Computed values

According to DFT (PBEsol), the (001) face of Na$_7$Au$_9$S$_8$ (C2) has an E$_{vac}$ − E$_{VBM}$ of 4.12 eV.
At the DFT (r2SCAN) level, the (11$\bar{2}$2) face of BaSi$_4$O$_9$ (P$\bar{6}$c2) shows an E$_{vac}$ − E$_{VBM}$ of 6.69 eV.
According to DFT (r2SCAN), a tetragonal CuB3P2S2(114) slab (P-4m2) has an E$_{vac}$ − E$_{VBM}$ of 5.23 eV.
According to r2SCAN+rVV10, the (100) face of ordered Mg$_{0.5}$Cd$_{0.5}$SnP$_2$ (I$\bar{4}$) has an E$_{vac}$ − E$_{VBM}$ of 5.19 eV.
At the r2SCAN+rVV10 level, the (11$\bar{2}$0) face of 6H-GaAs shows an E$_{vac}$ − E$_{VBM}$ of 5.26 eV. Experimentally, GaAs (F-43m) has an ionisation energy of 5.4 eV.
At the DFT (r2SCAN) level, the (130) face of CdSc$_2$O$_4$ (Cmcm) shows an E$_{vac}$ − E$_{VBM}$ of 5.38 eV.
According to r2SCAN+rVV10, the (10$\bar{1}$0) face of wurtzite InP has an E$_{vac}$ − E$_{VBM}$ of 5.35 eV. Measurements on InP (phase not stated) find an ionisation energy of 5.69 eV (photothreshold).
According to r2SCAN+U, the (110) face of TlCuO (I$\bar{4}$m2) has an E$_{vac}$ − E$_{VBM}$ of 4.41 eV.
At the DFT (r2SCAN) level, the (010) face of ZnBe$_2$S$_3$ (Imm2) shows an E$_{vac}$ − E$_{VBM}$ of 6.62 eV.
At the DFT (r2SCAN) level, the (311) face of pyrite-type PbO$_2$ shows an E$_{vac}$ − E$_{VBM}$ of 6.73 eV.
According to DFT (r2SCAN), the (10$\bar{1}$) face of CaO$_2$ (C2/c) has an E$_{vac}$ − E$_{VBM}$ of 5.24 eV.
At the DFT (r2SCAN) level, the (001) face of BaBi$_3$O$_4$SeCl (P4/nmm) shows an E$_{vac}$ − E$_{VBM}$ of 4.76 eV.
According to DFT (r2SCAN), the (001) face of Ca$_2$Pb$_3$O$_8$ (C2/m) has an E$_{vac}$ − E$_{VBM}$ of 6.91 eV.
According to DFT (r2SCAN), the (001) face of BaBi$_3$O$_4$SeBr (P4/nmm) has an E$_{vac}$ − E$_{VBM}$ of 5.42 eV.
At the DFT (r2SCAN) level, the (11$\bar{1}$) face of ordered Hf$_{0.5}$Ti$_{0.5}$O$_2$ (P2$_1$/c) shows an E$_{vac}$ − E$_{VBM}$ of 7.47 eV.
According to DFT (r2SCAN), the (001) face of Be$_3$Ge$_2$O$_7$ (P2$_1$) has an E$_{vac}$ − E$_{VBM}$ of 8.82 eV.